We ran PBEsol on Sc4NiPt2 in I4/mmm and found that its atomic volume is 17.7 Å3/atom.

We ran r2SCANh on pseudowollastonite-type barium metagermanate and found that its atomic volume is 18.2 Å3/atom.

When Ag$_{2}$HgGeSe$_{4}$ in I$\bar{4}$2m, tetragonal is calculated with r2SCAN, the atomic volume is 26.6 Å3/atom.

When CsYO$_{2}$ in P6$_{3}$/mmc, hexagonal is calculated with r2SCANh, the atomic volume is 18.4 Å3/atom.

When Ca$_{3}$Re$_{4}$Ge$_{4}$ in I$\bar{4}$3m, cubic is calculated with r2SCAN, the atomic volume is 21.0 Å3/atom.

When Tb$_{5}$GeTe$_{4}$ in I4/m, tetragonal is calculated with r2SCAN+rVV10, the atomic volume is 28.5 Å3/atom.

When Cu$_{2}$InGaTe$_{4}$ in I$\bar{4}$, tetragonal is calculated with HSE06, the atomic volume is 29.1 Å3/atom.

We ran r2SCAN on Ti$_{3}$Pb in P6$_{3}$/mmc, hexagonal and found that its atomic volume is 19.0 Å3/atom.